First-principles data

rock-salt ZnSe
functional: rMS-RPBEl
remark: doubtful: it includes the strain energy of another functional's geometry
E_f: -0.3 eV per atom
experiment: ZnSe (F-43m): formation enthalpy = -163 kJ/mol, or -0.8447 eV/atom (298 K)

Pb3Hg5Te8 (#156)
functional: GGA-PBEsol
E_f: -0.1 eV per atom

HfPtSSe3 (#8)
functional: PET-OMAD-S+D3(BJ) (machine-learned potential)
E_f: -0.9 eV per atom

TiMnCo4Si2 (P4/nmm)
functional: SevenNet-0 (machine-learned potential)
E_f: -0.6 eV per atom